DFT results

Within r2SCAN+SOC, Cs2PtS2 [Immm] (remark: doubtful) is found to have a CBM effective mass of 1.03 m₀.
Within TASK, rhombohedral SnSi6C7 [R3m] is found to have a CBM effective mass of 0.40 m₀.
Within rSCAN, hexagonal AlNaAsH [P6_3mc] is found to have a CBM effective mass of 0.34 m₀.
Within DFT-r2SCAN, BaCa2Zn3O3S3 [R3] is found to have a CBM effective mass of 0.27 m₀.
CuGa3Sb2Se2 [P-4m2] was studied in DFT-HSE06, where its CBM effective mass equals 0.04 m₀.
Within TASK, tetragonal LiZnPO4 (lithium zinc phosphate) [I-4] is found to have a CBM effective mass of 0.60 m₀.
Within TASK, tetragonal NiPtHf2Ge2 [P-4m2] is found to have a CBM effective mass of 0.65 m₀.
ScSb3Se2Te4 [Pm] was studied in rVV10, where its CBM effective mass equals 0.24 m₀.
cubic AuCs2Cl [Fm-3m] was studied in DFT-r2SCAN, where its CBM effective mass equals 0.44 m₀.
Within DFT-r2SCAN, triclinic IrCdRbBrCl5 [P1] is found to have a CBM effective mass of 2.61 m₀.
Within r2SCAN+D3(BJ), triclinic TiHf2Se3S3 [P1] (remark: doubtful) is found to have a CBM effective mass of 0.62 m₀.
tetragonal SrRa4O5 [I4/m] was studied in AM05 (remark: doubtful), where its CBM effective mass equals 0.51 m₀.
Within TASK, hexagonal LuFrS2 [P6_3/mmc] is found to have a CBM effective mass of 0.48 m₀.
rhombohedral YSbO3 [R3m] was studied in DFT-PBEsol, where its CBM effective mass equals 0.69 m₀.
Within DFT-PBEsol, monoclinic YAcNa2TeS3 [Pm] is found to have a CBM effective mass of 0.55 m₀.
monoclinic Mg4GeSe3S2 [Cm] was studied in WC (remark: doubtful), where its CBM effective mass equals 0.15 m₀.